DFT results

corundum (Al$_{2}$O$_{3}$), interstitial Mo (Mo$_{i}$), net magnetization 1 μB (q = +5), 2 μB (q = +4)
functional: HISS
remark: the same atoms are lower as another defect; an unsure charge correction; such barriers missed their lab check, and real ones can be far lower
classical capture barrier from the configuration-coordinate curves (hole capture at charge +4): 0.02 eV
Marcus capture barrier (hole capture at charge +4): 0.02 eV

o-HfO$_{2}$ (No. 29), C substituting for O (CO), oxygen site having 4 hafnium neighbours, mean distance 2.18 Å, excess of spin-up over spin-down worth 1 μB at charge +5 and 0 μB at charge +4
functional: r2SCAN meta-GGA
remark: it has rearranged away from the named sites; one charge is never the lowest (negative U); an unsure charge correction; a lower structure may be missing; from an extrapolated curve; such barriers missed their lab check, and real ones can be far lower
classical capture barrier from the configuration-coordinate curves (electron capture at charge +5): 1.52 eV

4H-SiC (P63mc), interstitial H next to interstitial O, net spin 1 μB at charge 0 and 0 μB at charge -1, in a metastable form at charge 0
functional: HISS
remark: one charge is never the lowest (negative U); such barriers missed their lab check, and real ones can be far lower
classical capture barrier from the configuration-coordinate curves (electron capture at charge 0): 0.90 eV
Marcus capture barrier (electron capture at charge 0): 1.43 eV
classical capture barrier from the configuration-coordinate curves (hole capture at charge -1): 0.07 eV
Marcus capture barrier (hole capture at charge -1): 0.01 eV

anatase (TiO$_{2}$), missing Ti atom (VTi), total spin moment of 1 μB in the -1 charge state and 0 μB in the -2 charge state, with a metastable structure in the -2 charge state
functional: r2SCAN meta-GGA
remark: one charge is never the lowest (negative U); such barriers missed their lab check, and real ones can be far lower
classical capture barrier from the configuration-coordinate curves (electron capture at charge -1): 0.01 eV
Marcus capture barrier (electron capture at charge -1): 0.01 eV

ordered Hf$_{0.5}$Zr$_{0.5}$O$_{2}$ (No. 7), Au substituting for Hf (AuHf), total spin moment of 1 μB in the -4 charge state and 0 μB in the -5 charge state, with a metastable structure in the -4 charge state
functional: r2SCAN meta-GGA
remark: one charge is never the lowest (negative U); it has rearranged away from the named sites; an unsure charge correction; such barriers missed their lab check, and real ones can be far lower
classical capture barrier from the configuration-coordinate curves (electron capture at charge -4): 0.08 eV
Marcus capture barrier (electron capture at charge -4): 0.10 eV

wurtzite GaN, Al substituting for Ga next to Zn substituting for Ga (AlGa–ZnGa), net magnetization 1 μB (q = 0), 0 μB (q = -1)
functional: r2SCAN meta-GGA
remark: depends on the cell's size; such barriers missed their lab check, and real ones can be far lower
classical capture barrier from the configuration-coordinate curves (hole capture at charge -1): 0.00 eV
Marcus capture barrier (hole capture at charge -1): 0.00 eV

diamond cubic Si, substitutional Pt next to interstitial F (Pt$_{Si}$–F$_{i}$), total spin moment of 1 μB in the 0 charge state and 0 μB in the -1 charge state, with a metastable structure in the 0 charge state
functional: DD-r²SCAN
remark: from an extrapolated curve; such barriers missed their lab check, and real ones can be far lower
classical capture barrier from the configuration-coordinate curves (electron capture at charge 0): 0.42 eV
classical capture barrier from the configuration-coordinate curves (hole capture at charge -1): 0.44 eV